Simulation summary

LaV₂Si₂C (space group P4/mmm, #123); PBEsol; electronic DOS in a window of about ±0.2 eV centered on the Fermi energy: 0.605 states/eV per atom; Hill shear modulus: 115.3 GPa; Young's modulus E in the Hill approximation: 279.0 GPa; C11: 344.8 GPa; C12: 84.86 GPa; C13: 81.51 GPa
FeB-type TiSi (space group Pnma), +2.25% shear strain between [100] and [010]; revTPSS; electronic DOS in a window of about ±0.2 eV centered on the Fermi energy: 0.290 states/eV per atom; strain energy per atom: 3.942 meV/atom; stress in shear: 3.863 GPa